First-principles data

PBEsol ΔSCF on r2SCAN+rVV10 geometries predicts that a surface O atom (bonded to Si, and to Si of the adsorbate; level with the adsorbate-free surface's top heavy atom) beside reacted SiPh(OMe)3 (split into C8H11O2Si (on O) and CH3O (on Si)) on dried a-SiO<sub>2</sub> with strained, exposed Si atoms and 1.4 free OH groups per nm² (coverage = 0.69/nm2) (remark: its lab check passed, but had no case like this; one small patch, and a learned potential made the glass; the surface is metastable, as it has a lower form; other products may be lower) has a core-level O 1s binding energy (from the vacuum level of the adsorbate-free surface, calibrated to one measured line) of 537.01 eV and a core-level O 1s binding-energy shift (relative to the substrate's own line) of -1.16 eV.
rev-vdW-DF2 gives CHCC on Si-terminated CoSi<sub>2</sub>(111) a net Bader charge on the adsorbate of -2.91 e, a work function change on adsorption (one adsorbate per 1.12 nm²) of -0.37 eV and a highest harmonic wavenumber of the adsorbate of 3087 cm-1.
DFT-PBEsol gives cleavage along a (0001) plane doped with Cu at Co sites in Co (P6<sub>3</sub>/mmc) (Cu at the cleaved surface after relaxation, Cu areal density 4.78 nm⁻², i.e. 1 per 4 in-plane primitive cells, uncharged cell, interlayer spacing 1.98 Å at the cut) a Bader charge of Cu of -0.12 e, a shortest Cu-Co distance of 2.463 Å, a height of Cu above the outermost host atom of 0.17 Å and a magnetic moment of Cu of 0.08 μB.
r2SCAN ΔSCF gives an In atom (with a share of the trapped electrons; neighbours O at 2.24, 2.30, 2.51 and 2.54 Å; nearest metal Ga at 3.23 Å; 3.88 Å from the defect) at interstitial H (charge -1; as a hydroxyl; nearest metals Ga at 2.4 Å, In at 2.6 Å, In at 2.7 Å, Ga at 2.8 Å and Ga at 2.9 Å) in a-InGaO (In:Ga = 1:1) (remark: not checked against measurements; a learned potential made the glass; the structure isn't a minimum in HSE06; metals trap two of the electrons, and in HSE06 such forms are almost never as stable as charge +1; includes a lasting rearrangement of the glass; without the cell's charged background, about 0.2 eV higher per unit of positive charge) a core-level In 3d binding-energy shift (relative to its element's mean in the defect-free film) of -0.23 eV.
optB88-vdW//rev-vdW-DF2 predicts that Ru(0001) with adsorbed Ru(CO) (remark: the same calculation in rev-vdW-DF2 missed its lab check) has a formation energy (against Ru(s), CH4(g), H2O(g) and H2(g)) of 2.13 eV.
PBEsol on rescaled r2SCAN geometries gives a free-standing 0.51 nm thick (10-10) film of TaN (P-6m2) (4 atomic layers, unlike faces with the top one Ta-terminated) (remark: a lower magnetic state may have been missed) a density of states at the Fermi level of 0.440 states/(eV atom).
PBE0-D3(BJ)//ωB97X-D3(BJ) predicts that dissociative electron attachment to gas-phase Rh(CO)(N<sub>2</sub>) producing Rh(CO)⁻ and N<sub>2</sub> (remark: not checked against measurements) has a thermochemical threshold energy at 0 K of -0.30 eV.
DD-PBE0 predicts that V_O in a-In-Ga-Zn-O (In:Ga:Zn = 1:4:1) (simulation cell of 174 atoms, sample ID 1) (remark: a learned potential made the glass; not checked against measurements; corrected for the glass's own relaxation) has a transition level below conduction band (+2/0, between each charge's most stable site) of 0.13 eV.
DFT (r2SCAN) gives sulfur solute at the Σ11[1-10](113) symmetrical tilt grain boundary in face-centered cubic rhodium (one segregated atom for every 0.84 nm² of boundary) (remark: this method missed its lab check) a segregation energy from a substitutional site in bulk Rh (negative if bound) (most stable site) of -0.64 eV.
r2SCAN+rVV10 gives a vacuum-separated ZrO<sub>2</sub> (100) slab containing 8 cation planes and constructed from the tetragonal structure (space group P42/nmc) (orientation given for a 3.6 × 3.6 × 5.2 Å bulk cell, top and bottom each with 1 × (O exchanged for 2 F) per 37 Å²) (remark: not checked against measurements; it may have no barrier to the lower form; only metastable) a spacing between cation layers 1 and 2 (counted from the surface, mean of both faces) of 1.489 Å, a spacing between cation layers 2 and 3 (counted from the surface, mean of both faces) of 2.018 Å, a spacing between cation layers 3 and 4 (counted from the surface, mean of both faces) of 1.675 Å and a spacing between cation layers 4 and 5 (counted from the surface, mean of both faces) of 1.916 Å.
r2SCAN+rVV10 gives the reaction SiHCl(g) → SiHCl* (addition to dangling bonds; the Si atom bridges the two sites) at two neighbouring atoms of a step's edge (bare C and bare C) on otherwise H-passivated 4H-SiC(0001) surface with bilayer-high steps (A = 2.62 nm² per surface cell) a Si-C distance at the transition state (a bond that the reaction forms, shorter of two) of 1.86 Å, a Si-C distance at the transition state (a bond that the reaction forms, longer of two) of 2.72 Å and a lower bound on the transition state's imaginary frequency of 69 cm-1.
rev-vdW-DF2 gives SiH<sub>3</sub>I on Ni-terminated δ-Ni<sub>2</sub>Si(100), axes b < a < c a zero-point energy change on adsorption of -0.04 eV, a net Bader charge on the adsorbate of 0.03 e, a work function change on adsorption (one adsorbate per 1.05 nm²) of -0.35 eV and a highest harmonic wavenumber of the adsorbate of 2147 cm-1.
r2SCAN with HSE06 band edges predicts that a substitutional S impurity (SGe) in Ge (at the chemical-potential limit giving the lowest formation energy, Δμ(S) = -0.6 eV, Δμ(Ge) = 0 eV (elemental references)) (remark: an unsure finite-size correction; not checked against measurements) has a formation energy with Fermi level at valence band top (charge +2) of 1.61 eV, a formation energy with Fermi level at valence band top (charge +1) of 1.70 eV, a formation energy with Fermi level at valence band top (charge 0) of 2.15 eV, a formation energy with Fermi level at valence band top (charge -1) of 2.99 eV, a formation energy with Fermi level at valence band top (charge -2) of 3.71 eV and a formation energy with Fermi level at valence band top (charge -3) of 5.13 eV.
DFT-PBEsol predicts that random substitution of silicon by carbon in NiSi (Pnma) (c = 12.0/100 per lattice site, or 24% relative to Si sites only) (remark: many defects may have changed form on relaxing; not fully relaxed) has a typical distance from C to the nearest C of 3.00 Å, a typical distance from C to the nearest Si of 2.60 Å, a typical distance from C to the nearest Ni of 1.93 Å, a typical distance from Si to the nearest Si of 2.60 Å, a typical distance from Si to the nearest Ni of 2.26 Å and a typical distance from Ni to the nearest Ni of 2.47 Å.
r2SCAN with HSE06 band edges predicts that a substitutional Br impurity (BrSi) in Si (at the chemical-potential limit giving the lowest formation energy, Δμ(Br) = -1.15 eV, Δμ(Si) = 0 eV (elemental references)) (remark: not checked against measurements) has a formation energy with Fermi level at valence band top (charge +2) of 3.26 eV, a formation energy with Fermi level at valence band top (charge +1) of 3.51 eV, a formation energy with Fermi level at valence band top (charge 0) of 4.42 eV, a formation energy with Fermi level at valence band top (charge -1) of 5.82 eV and a formation energy with Fermi level in mid gap of 4.08 eV.
ωB97M-V//r2SCAN+rVV10 gives H2O adsorbed on a full inhibitor layer of acetylacetone (enol) (bound by Hacac + NH2* → C5H7O2* + NH3; 3.4 per nm²) on amorphous Si3N4 with 4.3 NH2 and 4.3 NH per nm² (1.16 nm² cell) (remark: r2SCAN+rVV10 missed its lab check on layers' densities and losses; one patch of a glass that a learned potential made; the slab has a lower form) a molecular adsorption energy (negative if bound) of -0.33 eV.
rev-vdW-DF2 predicts that P_In defect in a free-standing InSe monolayer (remark: not checked against measurements) has a formation energy when neutral (from black P and solid In) of 2.12 eV.
ωB97X-D3(BJ) gives gaseous Ge(OH)(dmamp) (name: (1-dimethylamino-2-methyl-2-propoxo)(hydroxo)germanium) a zero-point energy of 5.890 eV.
ωB97M-V//r2SCAN+rVV10 gives the etch step (*F)3(*O)2(*OH)HfF → the surface without it + HfF4(g) (HfF4 leaving; once the site has reacted with 4 HF) on bare amorphous HfO2 (1.19 nm² cell) (remark: not checked against measurements; one patch of a glass that a learned potential made) a reaction energy (to the separated products) of 4.20 eV.
CCSD(T)//ωB97X-D3(BJ) gives the reaction SnH<sub>2</sub>Cl<sub>2</sub>(g) + e⁻ → SnHCl<sub>2</sub>(g) + H⁻(g) (remark: not checked against measurements) a thermochemical threshold energy at 0 K of 2.36 eV.
HSE06 on r2SCAN geometries gives a Zn atom (neighbours O at 1.97, 2.02 and 2.03 Å; nearest metal Zn at 2.79 Å; 1.73 Å from the defect) with the most spin in its sphere at an O vacancy (charge +1; the missing O was bonded to 1 In and 2 Zn; nearest metals Zn at 1.7 Å, Zn at 2.0 Å, In at 2.4 Å, In at 3.4 Å and Zn at 3.6 Å) in a-InZnO (In:Zn = 1:1) (remark: a learned potential made the glass; the structure isn't a minimum in HSE06; it may ionize in a larger cell; this form is never the stable one in HSE06) a net s spin on the atom (in its PAW sphere) of 0.090 electrons, a net p spin on the atom (in its PAW sphere) of 0.064 electrons and a net d spin on the atom (in its PAW sphere) of -0.003 electrons.
DFT (r2SCAN) gives a Zn atom (bonded to 4 O; to 5 O without the defect; 3.12 Å from the defect) at interstitial H (charge -1; as a hydroxyl; nearest metals Ga at 2.6 Å, Ga at 2.6 Å, Zn at 3.1 Å, Zn at 3.1 Å and Zn at 3.2 Å) in amorphous InGaZnO4 (cooled at 3 K/ps) (remark: such values missed their lab check; a learned potential made the glass; metals trap two of the electrons, and in HSE06 such forms are almost never as stable as charge +1; includes a lasting rearrangement of the glass; the sign means little, as η is near 1) a quadrupole coupling C_Q of ⁶⁷Zn of -28.9 MHz and a field-gradient asymmetry η of 0.95.
RPBE at r2SCAN's lattice predicts that a vacancy of O next to interstitial H in Cu2O (Pn-3m) (charge +1, D2d but nearly Td symmetry) (remark: the H fills the vacancy) has a mean distance from H to 4 Cu neighbours (for the defect's H, 72-site cell, one k-point) of 1.618 Å.
PBEsol on HSE06 geometries gives an O vacancy (charge 0; 5.2 Å into the amorphous Al2O3 from the interface; nearest its centre are Al at 1.5 Å, Al at 1.8 Å and Al at 2.2 Å) in a stack of a-ZrO<sub>2</sub> on a-Al<sub>2</sub>O<sub>3</sub> (remark: atoms' shifts narrowly missed their lab check; one small model of the interface) an initial-state O 1s binding-energy shift caused by the defect (one atom 3.4 Å from the defect's centre, the higher in value of 2 sorts there) of 0.90 eV, an initial-state Al 2p binding-energy shift caused by the defect (one atom 3.4 Å from the defect's centre) of -0.04 eV, an initial-state Al 2p binding-energy shift caused by the defect (one atom 3.5 Å from the defect's centre) of -0.16 eV and an initial-state Al 2p binding-energy shift caused by the defect (one atom 3.6 Å from the defect's centre) of 0.32 eV.
r2SCAN molecular dynamics gives the recoil ejection of Si from the surface of clean (100) surface of Si<sub>0.5</sub>Ge<sub>0.5</sub> with a p(2×2) arrangement of buckled dimers (kick along the outward normal to the Si atom, which has 2 Si-Ge and 1 Si-Si bonds to the surface and lies 0.90 Å below the highest atom, 1.22 nm² cell at 0 K, one trajectory after a recoil of 6.718 eV) a kinetic energy of the Si along the normal (at 8.03 fs) of 6.03 eV, a kinetic energy of the Si along the normal (at 16.8 fs) of 4.88 eV, a kinetic energy of the Si along the normal (at 24.73 fs) of 4.20 eV, a kinetic energy of the Si along the normal (at 35.13 fs) of 3.14 eV, a kinetic energy of the Si along the normal (at 47.83 fs) of 1.82 eV and a kinetic energy of the Si along the normal (at 65.32 fs) of 0.93 eV.
RPBE on rescaled rev-vdW-DF2 geometries gives Mg in place of one Si atom 0.6 Å below the Co/Si-terminated CoSi(100) surface (remark: the same calculation in rev-vdW-DF2 missed its lab check on pure metals) a segregation energy (from the like site 4.4 Å deep, negative if this site is favored) of -0.39 eV.
CCSD(T)//PBE0-D3(BJ) predicts that gaseous Co(CO)4 (10 Pa in 100 Pa N<sub>2</sub>) (remark: not checked against measurements; a large T1 diagnostic) has a log10 of the equilibrium fraction of formula units that are monomers (100 °C) of -1.1, a log10 of the equilibrium fraction of formula units that are monomers (200 °C) of 0.0, a log10 of the equilibrium fraction of formula units that are monomers (300 °C) of 0.0 and a log10 of the equilibrium fraction of formula units that are monomers (400 °C) of 0.0.
rev-vdW-DF2 with HSE06 band edges gives Ru on Ta's site in Ta3N5 (Cmcm) (on the 8f site with 6 N neighbours at a mean 2.09 Å, with the pure elements as reservoirs) (remark: not checked against measurements) a formation energy with Fermi level in mid gap of 5.93 eV and a most stable charge with Fermi level in mid gap of 0.00 e.
DFT-PBEsol predicts that tetragonal (P42/nmc) HfO2 with Ce on 6.25% of the cation sites (clamped to the polar phase's (111) plane at -2% biaxial strain, in its own lowest orientation, one quasi-random Hf30Ce2O64 cell) (remark: not checked against measurements; the tetragonal cell is distorted, and is tetragonal only on average) has a shortest edge of the pseudocubic cell of 5.126 Å, a middle edge of the pseudocubic cell of 5.133 Å and a longest edge of the pseudocubic cell of 5.276 Å.
HSE06 on r2SCAN geometries gives a Ga atom (neighbours O at 1.82, 1.86 and 1.90 Å; nearest metal Ga at 2.94 Å; 4.78 Å from the defect) with the most spin in its sphere at an O vacancy holding one H (charge 0; as H on metal; the missing O was bonded to 3 Ga; nearest metals Ga at 1.8 Å, Ga at 1.8 Å, Ga at 1.9 Å, Ga at 3.1 Å and Ga at 3.7 Å) in amorphous Ga2O3 (remark: not checked against measurements; a learned potential made the glass; this method's Ga and In couplings were 30 to 70% too small in two measured radicals; the isotropic part lacks core polarization; this form is never the stable one in HSE06) an isotropic ⁶⁹Ga hyperfine coupling of 2479 MHz, a principal ⁶⁹Ga hyperfine value (smallest in size) of 2399 MHz, a principal ⁶⁹Ga hyperfine value (middle in size) of 2403 MHz and a principal ⁶⁹Ga hyperfine value (largest in size) of 2636 MHz.
DFT (LDA) predicts that the 8-formula-unit SrTiO<sub>3</sub> perovskite supercell with 5 Sn substituted for Ti (monodomain at 0 K and constant strain, one unstressed quasi-random configuration, SG P1, pseudocubic lattice parameters a ≤ b ≤ c) (remark: not checked against measurements; seems to include a switch that may be irreversible; the cell is polar, so this may be a frozen ferroelectric's response; omits the quantum motion that keeps real SrTiO3 non-polar) has a permittivity between fields of ±1 MV/cm (along b) of 86.2, a polarization induced by 1 MV/cm (along b, in the stiffer sense) of 2.98 μC/cm², an energy density stored at 1 MV/cm (along b, in the stiffer sense) of 1.40 J/cm³, a polarization induced by 1 MV/cm (along b, in the softer sense) of 12.10 μC/cm² and an energy density stored at 1 MV/cm (along b, in the softer sense) of 3.13 J/cm³.
r2SCAN+rVV10 gives C-doped polar orthorhombic ZrO<sub>2</sub> (Pca2₁) with C on 3.12% of cation sites (fully relaxed, one Zr<sub>31</sub>CO<sub>64</sub> SQS, uniform shift-across (SA) switching path through Pbcm, O passing through the cation planes) (remark: this method missed its lab check; real films switch at far lower fields) an intrinsic coercive field from the path's steepest slope (forward) of 20.8 MV/cm and an intrinsic coercive field from the path's steepest slope (backward) of 30.8 MV/cm.